[DFT-r2SCAN] cubic Be₄Pd₃Rh (Im3̄m, No. 229): density = 8.72 g/cm³, cohesive energy = 4.77 eV/atom, states at Fermi level = 0.132 per eV per atom
[DFT-r2SCAN] rhombohedral ZnPb₂TeO₆ (R3̄, No. 148): density = 9.07 g/cm³, energy above competing phases = 33 meV/atom, cohesive energy = 3.94 eV/atom
[DFT-r2SCAN] monoclinic ZrPbTl₂S₄ (C2/c, No. 15): density = 6.68 g/cm³, energy above competing phases = -8 meV/atom, cohesive energy = 4.12 eV/atom
[DFT-r2SCAN] tetragonal Cu₆PtLi (P4/mmm, No. 123): density = 10.17 g/cm³, energy above competing phases = 17 meV/atom, cohesive energy = 3.97 eV/atom, states at Fermi level = 0.24 per eV per atom
[DFT-r2SCAN] tetragonal Tc₂LaSi₂B (P4/mmm, No. 123): density = 6.89 g/cm³, energy above competing phases = -57 meV/atom, cohesive energy = 6.01 eV/atom, states at Fermi level = 0.30 per eV per atom
[DFT-r2SCAN] Li3C (R-3m): density = 1.15 g/cm³, cohesive energy = 3.00 eV/atom, states at Fermi level = 0.22 per eV per atom
[r2SCAN+rVV10] half-Heusler NiYSb: density = 7.13 g/cm³, energy above competing phases = -60 meV/atom, cohesive energy = 5.01 eV/atom
[DFT-r2SCAN] HgReO4 (P-1): density = 7.10 g/cm³, energy above competing phases = -37 meV/atom, cohesive energy = 4.65 eV/atom [expt.: HgReO4 (phase not stated): density = 7.23 g/cm³]
[DFT-r2SCAN] hexagonal AgYSi (P6̄m2, No. 187): density = 6.04 g/cm³, energy above competing phases = 94 meV/atom, states at Fermi level = 0.47 per eV per atom
[r2SCAN+rVV10] Cs3Cu3P2 (R-3m): density = 4.84 g/cm³, energy above competing phases = -30 meV/atom, cohesive energy = 3.12 eV/atom
[DFT-PBEsol] LiAlSi (P4/nmm): density = 1.97 g/cm³, states at Fermi level = 0.19 per eV per atom
[DFT-r2SCAN] hexagonal barium sulphide (P6₃/mmc, No. 194): density = 4.31 g/cm³, energy above competing phases = 66 meV/atom, cohesive energy = 4.86 eV/atom [expt.: BaS (Fm-3m): density = 4200 kg/m³, or 4.2 g/cm³ (298 K); BaS (rock salt, Fm-3m): cohesive energy = 214.6 kcal/mol, or 4.653 eV per atom]